Calculated properties

According to GGA-PBEsol, Hf<sub>6</sub>Co<sub>4</sub>Cu<sub>5</sub>Au (Amm2, no. 38) (ε_[001] = -0.8%, uniaxial) has a theoretical E<sub>gap</sub> of 0.00 eV.

At the HSE03 level, TiSTe (P3m1, no. 156) (+2.4% isotropic strain within the (0001) plane) shows a theoretical E<sub>gap</sub> of 0.00 eV.

At the r²SCAN level, gamma TiAl (ε_[001] = -0.5%, uniaxial) shows a theoretical E<sub>gap</sub> of 0.00 eV. Experiment gives unstrained TiAl (phase not stated) a band gap of 0 eV (metallic, no gap).

At the HSE06 level, LaLuO<sub>3</sub> (P3m1, no. 156) shows a theoretical E<sub>gap</sub> of 5.66 eV. As measured, LaLuO3 (perovskite, Pnma) has an optical gap of 5.6 eV.

At the optPBE-vdW level, Nb<sub>5</sub>CuAl<sub>4</sub> (P4/mmm, no. 123) (+0.8% isotropic strain within the (110) plane) shows a theoretical E<sub>gap</sub> of 0.00 eV.

According to TM, CuInSn (R-3m) has a theoretical E<sub>gap</sub> of 0.00 eV.

At the LDA level, C<sub>2</sub>H<sub>4</sub>FNS (P-1, no. 2) (at 1 GPa) shows a theoretical E<sub>gap</sub> of 2.45 eV.

At the OFR2 level, MnCoSi (P-62m, no. 189) shows a theoretical E<sub>gap</sub> of 0.00 eV.